Simulation summary

Al on Mg's site in Mg2C [Fm-3m] (in the growth that favours it most) was studied in r²SCAN with HSE06 band edges, where its defect formation energy ΔH_D,q (q = +1, E_F = E_V) equals -0.89 eV and its defect formation energy ΔH_D,q (q = 0, E_F = E_V) equals 0.49 eV.
A calcium antisite on the lanthanum site (Ca_La) in monoclinic CaLaAgTe3 [P21/m] (in the growth environment that most promotes this defect) was studied in r²SCAN+rVV10 with HSE06 band edges, where its defect formation energy ΔH_D,q (q = 0, E_F = E_V) equals 0.96 eV and its defect formation energy ΔH_D,q (q = -1, E_F = E_V) equals 1.00 eV.